Y3Sc3InN7 (space group R3m), +0.75% biaxial strain in the (0001) plane by PBEsol → calculated lowest direct band-gap energy E_dir 0.864 eV